Calculated properties

| Formula | Symmetry | Case | Theory | Remark | Result | expt. |
|---|---|---|---|---|---|---|
| bare Si(111), with adatoms and rest atoms (2×2) | - | C atom (in C2H6Ga; bonded to 3 H and Ga; one of 2 alike) of reacted GaMe3 (split into C2H6Ga (on Si) and CH3 (on Si)), coverage 0.65 per nm² | r²SCAN on r²SCAN+rVV10 geometries | the real surface's full reconstruction is left out; other products may be lower | Bader charge on C in the ground state -0.40 e; Bader charge of C with the core hole (hole charge included) -1.23 e; adsorbate Bader electron gain in the core-hole state (overstates charge transfer) 0.35 | - |
| single Ag adatom at a type-A step edge (square microfacet) of Al(111) | - | - | PBEsol | the same calculation in r2SCAN+rVV10 missed its lab check on barriers | hop barrier on the terrace at the top of the step 0.076 eV; hopping activation energy along the base of the step 0.372 eV; activation energy for hopping down over the step edge, starting at the upper edge 0.200 eV; Ehrlich–Schwoebel barrier for hopping (step-descent saddle energy minus terrace saddle energy) 0.066 eV; exchange barrier for interlayer transport down the step, measured from the upper-edge site 0.015 eV; Ehrlich–Schwöbel barrier via atomic exchange (saddle-point energy at the step minus that on the terrace) -0.119 eV | - |
| bare (0001)-oriented Ru | - | band of the antisymmetric Ti-N stretch of N bonded to two C, Ru and Ti (mixed with the skeletal bend at N bonded to two C, Ru and Ti; one mode per cell) at the reacting site after the step Ti(NMe2)4 → Ti(NMe2)3* + NMe2*, computational cell 1.0 nm² in area | PBEsol | not checked against measurements; the product may have lower forms | IR intensity per cell from the dynamic dipole normal to the surface 0.4 km/mol | - |
| elementary step N2H4* → NH2NH* + H* on Ir(211) precovered with 1.6 cyclopentadienyl groups per nm² | - | slab area 1.82 × 10⁻¹⁴ cm² per cell | harmonic transition-state theory on optB88-vdW//rev-vdW-DF2 | the same calculation in rev-vdW-DF2 missed its lab check on clean surfaces' barriers | log10 k_fwd (s⁻¹) at 200 °C 8.6; log10 k_fwd (s⁻¹) at 300 °C 9.3; log10 k_fwd (s⁻¹) at 400 °C 9.9; 300 °C reverse rate constant per site at unit coverages, log10(k/s⁻¹) 1.9 | - |
| β-Ga2O3 | No. 12 | oxygen-titanium pair (O_{i}–Ti_{Ga}), charge 0, spin 1/2, on the Ga site with 6 O at a mean 2.00 Å, about C1 symmetry, nucleus: Ga with 4 O at 1.83 to 1.90 Å, 2.38 Å from the atom with the most spin | DD-PBE0 on HSE06 geometries | this charge is never the stable one; the isotropic part lacks core polarization | gallium-69 contact hyperfine constant -35.6 MHz; axial hyperfine coupling constant b of ⁶⁹Ga (with A∥ = a + 2b) -0.89 MHz | - |
| cubic ZrC | No. 225 | - | RPBE | - | lattice parameter along the a axis 4.734 Å | a = 4.683 Å (NaCl type, 296 K) |
| chlorinated monoclinic HfO2(-111), with 2.3 terminal Cl and 6.9 bridging Cl per nm² | - | one impact of a neutral 25 eV Ar atom, incident along the normal, aimed at a point 0.1 Å from the middle of the widest gap between the top atoms, on a line that passes 0.14 Å from O 0.6 Å below the top and 1.89 Å from Hf 0.1 Å below the top, slab at 0 K, at the moment of the greatest force on the projectile | r²SCAN+rVV10 on r²SCAN geometries | not checked against measurements; one trajectory, not a mean | potential energy relative to the slab at rest and the projectile at infinity 12.24 eV | - |
| zinc-blende InP | No. 216 | vacancy-beryllium pair (V_{P}–Be_{In}), charge 0, atom: Be with 3 P at 2.14 Å, part of the defect | r²SCAN | the vacancy's electrons may be shared out unevenly | ground-state Bader charge of Be 1.57 e | - |
| amorphous indium zinc oxide with an atomic In:Zn ratio of 1:3 | - | O atom (bonded to 1 In and 2 Zn at 1.91 to 2.09 Å), defect-free, melt-quenched sample 6 | LAK on r²SCAN geometries | such values missed their lab check; a learned potential made the glass | oxygen-17 quadrupolar coupling C_Q 4.78 MHz | - |
| orthorhombic (Pca2_1) ZrO2(001) ferroelectric capacitor with Ti-terminated TiN(111) electrodes at zero bias | - | 8 cation planes thick, rock-salt TiN strained to fit the film, abrupt single-domain model, polarization counted from cubic fluorite, with 1/2 N added for each outermost cation at its top interface, polarized away from the top interface | r²SCAN+rVV10 | the same calculation in HSE06 missed its lab check; a band edge is near the Fermi level in r2SCAN+rVV10, so carriers may spill into the film; electrons in the film probably pin an interface's barrier | n-type Schottky barrier with polarisation pointing away from the interface 0.93 eV; electron SBH at the interface on the head side of the polarization vector 0.26 eV; hole SBH at the interface on the tail side of the polarization vector 3.50 eV; hole Schottky barrier height with polarization pointing toward the interface 4.17 eV | - |
| luzonite-type AlGa3As4 | - | interstitial boron, chemically ordered alloy | G₀W₀@r²SCAN + r²SCAN relaxation energies | a lower state may be missing; a charge may not be stable; not converged with the cell's size; not checked against measurements | transition level ε(+/0) measured from the VBM 1.32 eV; transition level ε(0/−) measured from the VBM 1.25 eV | - |
| free-standing (010) slab of polar orthorhombic (Pca21) ZrO2 with 6 cation layers | - | P ∥ c, 1 × (O → 2 Cl) per face, 27 Å² cell | LDA on r²SCAN+rVV10 geometries | not checked against measurements; the bare film is only metastable | ΔE_rxn per O exchanged for 2 Cl (clean-slab reference, HCl consumed, H2O formed, negative if favored) -1.787 eV | - |
| Rh(111) surface step CH3CH(CH3)OH(a) → CH3CH(CH3)O(a) + H(a) (1.9 MeCp/nm² preadsorbed) | - | slab area 1.57 × 10⁻¹⁴ cm² per cell | rev-vdW-DF2 | - | TS O···H distance (bond cleavage) 1.53 Å; absolute value of the transition-state imaginary frequency, frozen slab 466 cm^-1; q_Bader(ads) at the TS -0.33 e; ΔZPE‡ (forward) -0.22 eV | - |
| the gas-phase protolysis Al(C2H5)(OH)2 + H2O → Al(OH)3 + C2H6 | - | - | transition-state theory with Eckart tunneling on PBE0-D3(BJ)//ωB97X-D3(BJ) | the same calculation in ωB97M-V missed its lab check on rates | log10 of the high-pressure-limit rate constant (cm³ molecule⁻¹ s⁻¹) at 100 °C -12.2; log10 of the high-pressure-limit rate constant (cm³ molecule⁻¹ s⁻¹) at 200 °C -12.4; log10 of the high-pressure-limit rate constant (cm³ molecule⁻¹ s⁻¹) at 300 °C -12.5; log10 of the high-pressure-limit rate constant (cm³ molecule⁻¹ s⁻¹) at 400 °C -12.5 | - |
| Si40O40N18C10H14 model of amorphous SiOCN with 11 at.% hydrogen | - | reaction Si-O + CH3OH → Si-OCH3 + H-O of one molecule with one Si-O bond, pre-reaction complex at one 1.63 Å bond chosen for a low-energy transition state, attacked Si bonded to 4 O, leaving O bonded to 2 Si, Si–O–Si angle 156° | r²SCAN+rVV10 | the glass is a bond-switching model | interatomic distance from the attacked Si center to the leaving-group O 1.62 Å; Si(attacked)–O(molecule) distance 4.99 Å; r(O_mol···H_transferred) 0.97 Å; r(leaving O···transferred H) 4.31 Å | - |
| reaction TiBr4(g) + 8 SiH2I2(g) → TiSi2(s) + 4 SiI4(g) + 2 SiBr2(g) + 8 H2(g), per TiBr4 consumed | - | - | CCSD(T) with measured sublimation enthalpies and rev-vdW-DF2's formation energy of the solid | - | reaction enthalpy at 298 K 2.20 eV | - |